r²SCAN+U run on calcium nickel platinum oxide (Ca₂NiPtO₆) in C2/m, #12 finished: Ca-3d N(EF) per eV per Ca atom = 0.060, Ni-3d N(EF) per eV per Ni atom = 0.23, Pt-5d N(EF) per eV per Pt atom = 1.26, O-2p N(EF) per eV per O atom = 0.44
r²SCAN run on K₂La₂O(BO₃)₂ in P2₁/c, #14 finished: electron DOS mass mde = 1.1 m₀, CB effective density of states at 300 K = 2.9e+19 cm⁻³, energy separation to the next conduction band = 0.21 eV, mh = 9.4 m₀, valence band DOS mass = 9.6 m₀, effective density of states in the valence band at 300 K = 7.5e+20 cm⁻³
r²SCAN run on barium niobium oxide (Ba₄Nb₂O₉) in P6₃/m, #176 finished: electron eff. mass (ab plane) = 1.2 m₀, electron effective mass along [001] = 1.2 m₀
r²SCAN run on potassium copper magnesium chloride (K₃CuMg₂Cl₉) in C2/m, #12 finished: magnetization M = 0.00 μ_B/atom
r²SCAN run on SrMgZn₂Ga intermetallic in I4mm, #107 finished: hyperbolic spectral bandwidth Δ(ħω) = 0.00 eV, mean interband ε″ (800–2500 nm) = 29
r²SCAN run on DyCu₄Al₈ intermetallic in I4/mmm, #139 finished: wavelength of the reflectance dip = 650 nm, reflectance at the dip = 63 %
r²SCAN run on Sc4InGaO in Cmcm finished: enthalpy of formation = -1.29 eV atom⁻¹
r²SCAN run on gold silicide (Au₅Si) in Cm, #8 finished: mean Bader basin volume V_Bader of Au = 18.9 Å³, mean Bader basin volume V_Bader of Si = 10.9 Å³
r²SCAN run on ErSi in Pnma finished: unscreened intraband plasma energy = 3.77 eV, smallest eigenvalue of the unscreened plasma frequency tensor = 2.47 eV, lowest plasmon energy ħω_pl = 15.38 eV, solar energy absorption of an opaque layer = 52 %, fraction of daylight transmitted by a 10-nm-thick film = 29 %, hyperbolic spectral bandwidth Δ(ħω) = 0.21 eV
r²SCAN run on SrZr(PO₄)₂ in C2/m, #12 finished: mean atomic volume = 14.0 A^3/atom
r²SCAN+rVV10 shifted to the HSE06 gap run on potassium thorium selenide (K₂ThSe₃) in C2/m, #12 finished: n(589 nm, E ⊥ ab) = 2.25, nb(589 nm) = 2.36, a-axis refractive index at 589 nm = 2.37
r²SCAN+U run on sodium magnesium cobalt oxide (Na₃MgCo₂O₆) in C2, #5 finished: hull distance = 0.0 meV atom⁻¹, crystal density = 4.38 g/cm³